DFT results

Formula, Symmetry, Case, Theory, q_Bader(Sc) [e], Magnetic moment on the Sc atom [μB], Relaxation volume ΔV_rel [Å³], Closest Sc-Mo contact [angstrom]
molybdenum, Im-3m, substitutional Sc, r2SCAN meta-GGA, 1.36, 0, 2.8, 2.78